Computed values

| formula | symmetry | method | remark | formation energy [eV atom⁻¹] | experiment |
|---|---|---|---|---|---|
| Si2N2O | Imm2, No. 44 | MACE-MPA-0 (machine-learned potential) | - | -1.71 | Si2N2O (sinoite, Cmc21): formation enthalpy -887.5 kJ/mol (298.15 K) |
| Zr2MoRu3Si3 | Amm2, No. 38 | PET-OMat-S (machine-learned potential) | - | -0.75 | - |
| TaNbP2 | Pmm2 | PET-OMAD-S (machine-learned potential) | - | -1.06 | - |
| Ti5C2N3 | R-3m, No. 166 | PET-MAD-S 1.6 (machine-learned potential) | - | -1.66 | - |
| KSrFe4As4 | C2/m, No. 12 | SevenNet-0 (machine-learned potential) | - | -0.45 | - |
| Fe3Sn | Fm-3m, No. 225 | DFT-LDA | - | 0.04 | - |
| BaAl2SnO6 | P4/mmm, No. 123 | DFT (PBEsol) | - | -2.37 | - |
| InAu2N | P4/mmm, No. 123 | DFT-LDA | - | 0.66 | - |
| Ga2InAl2N5 | R3m | MACE-MPA-0+D3(BJ) (machine-learned potential) | - | -0.55 | - |
| ScAlO3 | R32, No. 155 | r2SCAN+rVV10 | doubtful: it includes the strain energy of another functional's geometry | -3.59 | - |
| In2NP | P3m1 | SCAN | - | -0.02 | - |
| BaSr2Hf3O9 | P-3m1, No. 164 | DFT (PBE) | doubtful: it includes the strain energy of another functional's geometry | -3.38 | - |
| ordered In0.5Al0.5P | P3m1, No. 156 | rSCAN | - | -0.53 | - |
| Sb2Ga3N5 | R3m | r2SCAN+SOC | doubtful: it includes the strain energy of another functional's geometry | 0.03 | - |
| RbAu5 | P6/mmm | r2SCAN+D3(BJ) | - | -0.19 | - |
| Hf5NbN6 | P-3m1 | DFT-LDA | - | -2.13 | - |